Within DFT (PBEsol), Hg5PbS2Se4 in Cm is found to have a volume of 28.6 Å³ per atom.
Within DFT (PBE), B2AsSb in P-4m2 (+1% biaxial strain in the (001) plane) (remark: without LO-TO splitting) is found to have a top optical phonon of 646 cm⁻¹.
BaCaZrTiO6 in F-43m was studied in DFT (PBE), where its volume equals 13.5 Å³ per atom.
FeLaO3 in R-3c (at p = 3 GPa) was studied in DFT-LDA, where its density of states within about 0.2 eV of the Fermi level equals 0.467 states/eV per atom, its spin polarisation near the Fermi level equals -64.45 % and its largest spin moment on one atom equals 2.800 μB. Experiment gives FeLaO3 (Pnma) at ambient pressure an ordered moment of 4.6 μB (for Fe).